With r2SCAN+SOC, we obtain for tantalum incorporated on the zirconium sublattice (Ta_Zr) in Ni1 Zn3 Zr2 (P6_3/mmc, No. 194) (1 in 12) a density of states within about 0.4 eV of the Fermi level of 0.812 states/eV per atom.

Calculations on RuPb2 (I4/mcm) with HSE06 hybrid DFT yield a density of states within about 0.4 eV of the Fermi level of 0.551 states/eV per atom, a shear modulus (Hill average) of 45.47 GPa, a Young's modulus (Hill average) of 119.1 GPa, an elastic constant C11 of 180.8 GPa, an elastic constant C12 of 77.05 GPa and an elastic constant C13 of 64.32 GPa.

With DFT (PBEsol), we obtain for gold incorporated on the silver sublattice (Au_Ag) in Ag1 Bi1 Sn1 (F-43m, No. 216) (25% Au) (remark: doubtful) a density of states within about 0.4 eV of the Fermi level of 0.328 states/eV per atom.

With BEEF-vdW, we obtain for indium incorporated on the gold sublattice (In_Au) (next to 6 Al and 4 Au) in Al2 Au3 (Pnma, No. 62) (1 in 24) a density of states within about 0.4 eV of the Fermi level of 0.242 states/eV per atom.

With DFT (PBEsol), we obtain for antimony incorporated on the tin sublattice (Sb_Sn) in Ca3 Ir4 Sn4 (I-42m, No. 121) (1 in 12) a density of states within about 0.4 eV of the Fermi level of 0.445 states/eV per atom.

Calculations on Ga substituting for Si (site 2 of 2) in Pd2Si (P31m) (1 in 9) with DFT (PBEsol) yield a density of states within about 0.4 eV of the Fermi level of 0.256 states/eV per atom.

With HSE06+D3(BJ), we obtain for a neutral Li interstitial in Pt3SeS3Te2 (P3m1) (36-atom cell) a density of states within about 0.4 eV of the Fermi level of 0.252 states/eV per atom.

With DFT (PBEsol), we obtain for the neutral helium interstitial (He_i) in Ba5 La1 O6 (C2/m, No. 12) (36-atom cell) a density of states within about 0.4 eV of the Fermi level of 0.189 states/eV per atom.

With r2SCAN+rVV10, we obtain for a neutral native nickel interstitial (Ni_i) in La4 Ni1 Pt3 (Pmm2, No. 25) (32-atom cell) a density of states within about 0.4 eV of the Fermi level of 0.698 states/eV per atom.

Calculations on Co1 Nb4 Ru5 (C2/m, No. 12) with r2SCAN meta-GGA yield a density of states within about 0.4 eV of the Fermi level of 0.614 states/eV per atom.

With rev-vdW-DF2, we obtain for niobium incorporated on the tantalum sublattice (Nb_Ta) (next to 8 Co and 4 Ru) in Co3 Ru3 Ta2 (P-4m2, No. 115) (1 in 8) a density of states within about 0.4 eV of the Fermi level of 1.104 states/eV per atom.

With r2SCAN meta-GGA, we obtain for Ba1 O4 Sr1 V1 (Cmcm, No. 63) a density of states within about 0.4 eV of the Fermi level of 0.278 states/eV per atom, a spin polarisation near the Fermi level of 95.70 %, a largest spin moment on one atom of 1.005 μB and an energy of mixing from Sr2VO4 and Ba2VO4 in the I4/mmm structure of 20.84 meV/atom.

Calculations on As1 Cr6 N2 P1 (I-42m, No. 121) with DFT-LDA yield a density of states within about 0.4 eV of the Fermi level of 1.024 states/eV per atom and a largest spin moment on one atom of 0.000 μB.

With TM, we obtain for a neutral calcium vacancy defect (Vac_Ca) in Ca2 Cu1 Pt3 (R-3m, No. 166) (24-atom cell) a density of states within about 0.4 eV of the Fermi level of 0.491 states/eV per atom.

With r2SCAN+rVV10, we obtain for nickel incorporated on the vanadium sublattice (Ni_V) in N4 Ti1 V1 Zr2 (R3m, No. 160) (1 in 4) (remark: doubtful: the cells may differ in a second way, such as a distortion that only some of them made, so their differences needn't come from the stated change) a density of states within about 0.4 eV of the Fermi level of 0.417 states/eV per atom.

Calculations on a neutral lanthanum vacancy defect (Vac_La) (11-fold site) in Co1 Ge2 La2 (C2/m, No. 12) (30-atom cell) with DFT (PBEsol) yield a density of states within about 0.4 eV of the Fermi level of 0.846 states/eV per atom.

With v2-sregTM, we obtain for Ba2 In1 Pd4 Sn3 (C222, No. 21) a density of states within about 0.4 eV of the Fermi level of 0.591 states/eV per atom.

With DFT (PBEsol), we obtain for oxygen incorporated on the carbon sublattice (O_C) (site 1 of 2) in ordered Ge0.5Si5.5C (R3m, No. 160) (1 in 6) a density of states within about 0.4 eV of the Fermi level of 0.176 states/eV per atom.

Calculations on a neutral zinc vacancy defect (Vac_Zn) (site 2 of 3) in Al1 Au3 Ba2 Zn4 (P-4m2, No. 115) (40-atom cell) with MS-PBEl yield a density of states within about 0.4 eV of the Fermi level of 0.483 states/eV per atom.

With r2SCAN meta-GGA, we obtain for ordered MoSi0.5Ge1.5 (Cm, No. 8) a density of states within about 0.4 eV of the Fermi level of 0.164 states/eV per atom.

Calculations on Ag1 Cd1 Mg1 Sc3 (I4/mmm, No. 139) with HSE06 hybrid DFT yield a density of states within about 0.4 eV of the Fermi level of 0.588 states/eV per atom, a shear modulus (Hill average) of 41.70 GPa, a Young's modulus (Hill average) of 103.8 GPa, a Poisson's ratio (Hill average) of 0.245, a longitudinal speed of sound in a polycrystal of 5.049 km/s and a transverse speed of sound in a polycrystal of 2.934 km/s.

With r2SCAN+rVV10, we obtain for Ba1 Nb1 O8 P2 (P-3m1, No. 164) a density of states within about 0.4 eV of the Fermi level of 0.383 states/eV per atom.

Calculations on Al3 Cu1 Ni1 Pd1 Zr3 (P-6, No. 174) with DFT-LDA yield a density of states within about 0.4 eV of the Fermi level of 0.660 states/eV per atom.

Calculations on a neutral Pt vacancy (site 2 of 5) in Pt5SSe8Te (P3m1) (45-atom cell) with rev-vdW-DF2 yield a density of states within about 0.4 eV of the Fermi level of 0.338 states/eV per atom.

Calculations on neutral aluminum on the scandium site (Al_Sc) in Al5 Mn2 Sc1 (I4/mmm, No. 139) (32-atom cell) with HSE06 hybrid DFT yield a density of states within about 0.4 eV of the Fermi level of 0.328 states/eV per atom, a spin polarisation near the Fermi level of -16.64 %, a net spin moment of the cell of 27.14 μB and a largest spin moment on one atom of 3.704 μB.

With r2SCAN+rVV10, we obtain for neutral nickel on the copper site (Ni_Cu) in Cu1 Ni2 Ti1 (P4/mmm, No. 123) (32-atom cell) a density of states within about 0.4 eV of the Fermi level of 0.440 states/eV per atom.

Calculations on In1 Y2 Zn2 (P4/mbm, No. 127) with MS-PBEl yield a density of states within about 0.4 eV of the Fermi level of 0.710 states/eV per atom.

With HSE06 hybrid DFT, we obtain for platinum incorporated on the aluminum sublattice (Pt_Al) in aluminium diboride (P6/mmm, No. 191) (1 in 24) a density of states within about 0.4 eV of the Fermi level of 0.116 states/eV per atom.

With DFT (PBEsol), we obtain for a neutral Ge vacancy (site 2 of 4) in Sn5Ge7 (P2) (24-atom cell) a density of states within about 0.4 eV of the Fermi level of 0.262 states/eV per atom.

With HSE06 hybrid DFT, we obtain for Bi substituting for Zr in Zr3O (P6322) (1 in 18) a density of states within about 0.4 eV of the Fermi level of 0.504 states/eV per atom.

With rev-vdW-DF2, we obtain for Al1 Ge3 La2 Rh4 (P-4m2, No. 115) a density of states within about 0.4 eV of the Fermi level of 0.640 states/eV per atom.

Calculations on barium incorporated on the tantalum sublattice (Ba_Ta) (site 2 of 2) in 6R-tantalum(IV) selenide (1 in 8) with DFT-LDA yield a density of states within about 0.4 eV of the Fermi level of 0.529 states/eV per atom.